Calculated properties

rhombohedral Bi2Se3 (R-3m), Ni substituting for Bi (Ni(Bi)) / r2SCAN+rVV10 / dNN(Ni–Se) at q = -1: 2.57 angstrom / nickel displacement from the lattice site in the -1 charge state: 0.25 angstrom